Simulation summary

intermetallic V4FeMo3 [Fmmm, #69] | SevenNet-0 (machine-learned potential) (remark: without LO-TO splitting) | highest-frequency Γ mode without LO–TO splitting: 220 cm-1
TaCsTeO6 [P312, #149] | MACE-MPA-0 (machine-learned potential) (remark: without LO-TO splitting) | highest-frequency Γ mode without LO–TO splitting: 699 cm-1